First-principles data

Compound	Space group	Method	Result
C12H16NiO2Se8	P-1	TM	conduction-band effective mass 1.75 m_0
TaNTe	P4/nmm	r2SCAN+D3(BJ)	ΔE_f -0.76 eV per atom